adsorbed RuO4 on Ru(0001) with preadsorbed H at 7.9 atoms/nm² (surface cell area 1.02 nm²) was studied in rev-vdW-DF2 (remark: an adsorbed state may be short-lived; it may split as it lands), where its net Bader charge on the adsorbate equals -2.08 e, its work function change on adsorption equals 0.17 eV and its highest harmonic wavenumber of the adsorbate equals 616 cm-1.